| crystal | symmetry | case | functional | γ_surf [J/m2] |
|---|---|---|---|---|
| AlCdCuS₃(512̄) | Cm | - | r²SCAN | 0.6 |
| CuLuS₂(101̄2) | P3m1 | - | r²SCAN | 0.6 |
| Cu2HgSiS4 | I-42m | (001) surface | r²SCAN | 0.4 |
| Li₄PtSr(201) | Pmma | - | r²SCAN | 0.5 |
| AlGeTe₃(101̄3) | P3̄1m | - | r²SCAN+D4 | 0.2 |
| NbPd₇(110) | C2/m | - | r²SCAN | 1.7 |
| orthorhombic perovskite GaHoO₃(120) | - | - | r²SCAN+rVV10 | 1.9 |
| molybdenum sulfide selenide(0001) | P3̄m1 | - | r²SCAN+D4 | 0.1 |